Computed values

crystal; space group; case; method; remark; result
the reaction Rh(CH2CHCH2)(CO)2* + O* → Rh(CO)2* + CH2CHCH2O* on Rh(111); -; -; harmonic transition-state theory on r²SCAN+rVV10//rev-vdW-DF2; "the same calculation in rev-vdW-DF2 missed its lab check on barriers; the saddle is only one stage's, and another may be higher; DFT didn't follow the whole path; the slab's lower magnetic state isn't used"; "200 °C forward rate constant per site at unit coverages, log10(k/s⁻¹) -4.9; 300 °C forward rate constant per site at unit coverages, log10(k/s⁻¹) -1.7; 400 °C forward rate constant per site at unit coverages, log10(k/s⁻¹) 0.5; log10 of the reverse rate constant in s⁻¹ at 300 °C, per site at unit coverages 3.3"
otherwise H-covered 4H-SiC(0001) with bilayer steps; -; reaction NH3(g) → NH2* + H* (dissociative adsorption) at two neighbouring atoms of a step's edge (bare C and bare C), 2.62 nm² cell; r²SCAN+rVV10; -; "interatomic distance of the newly created N-C bond in the reaction product 1.50 Å; interatomic distance of the newly created H-C bond in the reaction product 1.10 Å"
hexagonal MoP; P-6m2; freestanding 1.11 nm (0001) film, 7 atomic layers, both faces Mo-terminated; r2SCAN; -; "relaxed interlayer distance between layers 1 and 2 from the top 1.405 Å; relaxed interlayer distance between layers 2 and 3 from the top 1.682 Å; relaxed interlayer distance between layers 3 and 4 from the top 1.597 Å"
amorphous Al2O3 with a surface OH density of 7.2 nm⁻²; -; "surface O atom (bonded to H and Al, and to W of the adsorbate; 0.1 Å below the adsorbate-free surface's top heavy atom) beside intact adsorbed WF6, coverage 0.90 per nm²"; r²SCAN+rVV10; "one small patch, and a learned potential made the glass; the surface is metastable, as it has a lower form; a bond of the surface opens"; "d_O-H 0.96 Å; d_O-Al 1.84 Å; O–W bond length to the adsorbate 2.13 Å"
amorphous Ta4N5 with one added Zn atom; -; relaxed from the largest voids, mean over sites; r2SCAN; a learned potential made the glass; "Zn Bader charge at the local minimum 0.47 e; VB(Zn), relaxed site 12.8 Å^3; local moment on the Zn atom at its resting site 0.0 Bohr magnetons; distance from Zn to its nearest neighbor at rest 2.02 Å"
the gas-phase silylation ZrF4 + Si2H6 → Zr(SiH3)F3 + SiH3F; -; -; transition-state theory with Eckart tunneling on r²SCAN-D4//ωB97X-D3(BJ); not checked against measurements; "log₁₀ of the second-order rate constant (cm³ molecule⁻¹ s⁻¹) in the infinite-pressure limit at 100 °C -32.4; log₁₀ of the second-order rate constant (cm³ molecule⁻¹ s⁻¹) in the infinite-pressure limit at 200 °C -28.5; log₁₀ of the second-order rate constant (cm³ molecule⁻¹ s⁻¹) in the infinite-pressure limit at 300 °C -25.9; log₁₀ of the second-order rate constant (cm³ molecule⁻¹ s⁻¹) in the infinite-pressure limit at 400 °C -24.0"
gaseous GeMe3(iPr); -; name: isopropyltrimethylgermane; binary-encounter-Bethe (BEB) theory on Hartree-Fock orbitals with an ωB97M-V threshold; not checked against measurements; "total electron impact ionisation cross-section at 70 eV 20.4 Å²; total electron impact ionisation cross-section at 100 eV 19.7 Å²; total electron impact ionisation cross-section at 200 eV 15.4 Å²; total electron impact ionisation cross-section at 500 eV 8.86 Å²; total electron impact ionisation cross-section at 1000 eV 5.33 Å²"
OH-terminated amorphous Ta2O5 (4.7 OH nm⁻²); -; reaction O-H* + HfCpCl3 → O-Hf(C5H5)Cl2* + HCl (HfCpCl3 = trichloro(cyclopentadienyl)hafnium), 1.27 nm² cell; r²SCAN+rVV10; "one patch of a glass that a learned potential made; other bonds change too; the slab has a lower form"; interatomic distance across the newly formed Hf–O bond in the relaxed product 1.89 Å
aqueous conversion of [Fe(C2O4)(H2O)4] (octahedral, quintet, ligand bound by 2 carboxyl O) to [Fe(C2O4)(H2O)3] (trigonal bipyramidal, quintet, ligand bound by 2 carboxyl O); -; "balanced by liquid water; ligand, in any protonation state: oxalate"; LC-ωPBE-D3(BJ)/SMD//B3LYP-D4 with no outer waters; not checked against measurements; standard Gibbs free energy change at 25 °C 7.4 kJ mol⁻¹
organosilicate glass (SiCOH) with CH2 as a quarter of its bridges (modelled as Si32C16O48H32); -; one CH4 molecule, at one cell's bottleneck, in a ring of 11 Si, 5 C and 6 O atoms, centred 1.43 Å from the nearest atom of the undisturbed glass, closest contact H to H 1.79 Å; r²SCAN+rVV10; the glass is a bond-switching model; "hop length d over the migration barrier 7.7 Å; largest net host-atom displacement for the hop across the barrier 0.1 Å; energy barrier for that single jump from its higher-energy side at coarser settings 1.60 eV; hopping barrier for that one jump from its deeper minimum, using coarser settings 1.60 eV"
reaction Ir(acac)(CO)2(g) + 19/2 O3(g) → Ir(s) + 3 CO2(g) + 4 CO(g) + 19/2 O2(g) + 7/2 H2O(g); -; acac: acetylacetonate; ωB97M(2) with measured sublimation enthalpies; the same calculation in ωB97M-V missed its lab check; 298 K reaction enthalpy -35.25 eV
a free-standing (111) film of 8 cation layers cut from polar orthorhombic (Pca21) HfO2; -; polar axis c, bare; r²SCAN+rVV10; "not checked against measurements; the k-mesh can miss a band edge"; "electron affinity of the P+ face measured from the bulk EC 0.60 eV; bulk-referenced electron affinity (negative polarization face) 4.27 eV"
the gas-phase reaction ZnCl(NSi2H6) → ZnCl + NSi2H6; -; NSi2H6: disilylamido; ωB97M(2)//PBE0-D3(BJ); not checked against measurements; bond dissociation enthalpy at 298 K 387.4 kJ mol⁻¹
reaction 3 Ir(Me-amd)(CO)2(g) + 10 SiH3Cl(g) → Ir3Si5(s) + 3 CH3CHNCH3(g) + 5 SiCl2(g) + 3 HCN(g) + 6 CO(g) + 33/2 H2(g); -; Me-amd: N,N'-dimethylacetamidinate; r²SCAN+rVV10//rev-vdW-DF2; this method missed its lab check, putting depositions too far uphill; "reaction energy from total electronic energies 12.06 eV; ΔrG at 200 °C, pi = 1 bar for every gas -2.11 eV; ΔrG at 300 °C, pi = 1 bar for every gas -4.68 eV; ΔrG at 400 °C, pi = 1 bar for every gas -7.26 eV"
perovskite-phase SrTiO3 with Zr occupying 1 of the Ti sites in 4 formula units; -; stress-free, space group P1, pseudocubic axes a ≤ b ≤ c; PBEsol; the same calculation in PBEsol on the r2SCAN+rVV10 structure missed its lab check; "optical relative permittivity parallel to a 5.62; electronic dielectric constant ε∞ along b 5.62; ε∞ along c 5.46"
hydroxylated monoclinic ZrO2(-111), with 4.5 bridging OH per nm²; -; "reaction hexyne → C6H10* (in which its C bonds to the surface's O; hexyne = 3-hexyne), 1.33 nm² cell"; ωB97M-V//r²SCAN+rVV10; not checked against measurements; final-state energy with products adsorbed, relative to reactants at infinite separation -0.43 eV